Simulation summary

[r2SCAN] Ta3S4 [P6_3/m]: atomic volume = 19.2 Å³ per atom
[r2SCAN] VWB2 [Amm2]: atomic volume = 9.7 Å³ per atom